First-principles data

At the DFT (r2SCAN) level, an InCuAuHf(110) slab (space group #216) (9.2 Å film) shows a work function of 4.6 eV.

At the hybrid DFT (HSE06) level, a Nb2FeO6(001) slab (space group #12) (11.9 Å film) shows a surface energy of 0.9 J/m².

According to EAM (force field), a Ni2Ta3(110) slab (space group #139) (4.5 Å film) has a surface energy of 1.9 J/m².

At the DFT (PBEsol) level, a neutral Ni interstitial in Cu3Ni3S8 (space group #166) (28-atom cell, from the pure elements) shows a formation energy of -0.1 eV.

According to hybrid DFT (HSE06), an AlAu4Mg2Sr(10-10) slab (space group #166) (3.9 Å film) has a work function of 3.1 eV.

At the PET-OMat-S+D3(BJ) (machine-learned potential) level, Ga2Mg2S2Se3 (space group #164) shows an elastic constant C44 of 13.17 GPa and a Poisson's ratio (Hill average) of 0.268.

At the DFT (r2SCAN) level, an AlGaBAs3(100) slab (space group #44) (3.8 Å film) shows a mean distance to the nearest neighbour of 2.204 Å, a distance between the film's outermost nuclei of 4.991 Å and a shortest distance between two atoms of 1.987 Å.

According to MACE-MPA-0 (machine-learned potential), PtCo7La2Si2 (space group #12) has a bulk modulus of 132 GPa.

According to optPBE-vdW, a Ni5ZrSc4(110) slab (space group #123) (8.8 Å film) has a work function of 3.7 eV.

At the HSEsol+SOC level, SrPtAl6 (space group P4/mmm) (remark: doubtful) shows a density of states within about 0.4 eV of the Fermi level of 0.231 states/eV per atom.

At the hybrid DFT (HSE06) level, AlGa3Sc2N6 (space group #65) shows a calculated smallest direct gap of 2.197 eV.

At the DFT (PBEsol) level, a neutral Ni vacancy defect (site 3 of 3) in Ni7Co (space group #187) (24-atom cell, Ni-rich) shows a formation energy of 1.7 eV.

At the DFT (LDA) level, a neutral Ga interstitial in Ga4InPSb4 (space group #160) (30-atom cell) shows a density of states within about 0.4 eV of the Fermi level of 0.162 states/eV per atom.

According to MACE-MPA-0 (machine-learned potential), Fe-site As (next to 4 Fe and 4 Si) in D03 Fe3Si (1 in 24) has a substitution energy of 2.1 eV.

At the DFT (LDA) level, AlNi4Zr5 (space group #83) shows a density of states within about 0.4 eV of the Fermi level of 0.815 states/eV per atom.

According to hybrid DFT (HSE06), a neutral Br vacancy defect (next to 3 Ge) in a sheet of PbGe2Br6 (27-atom cell) (remark: doubtful) has a net spin moment of the cell of 1 μB.